First-principles data

With DFT (r2SCAN), we obtain for ordered In0.5Ga0.5 (space group Pmmm, No. 47) an interband ε2 (3 eV) of 4.8 and an interband ε2 (5 eV) of 0.98.
Calculations on Rh7Al (space group Fm-3m) with DFT (r2SCAN) yield an interband ε2 (0.5 eV) of 147, an interband ε2 (0.75 eV) of 63, an interband ε2 (1 eV) of 49, an interband ε2 (1.25 eV) of 47, an interband ε2 (1.5 eV) of 46 and an interband ε2 (2 eV) of 23.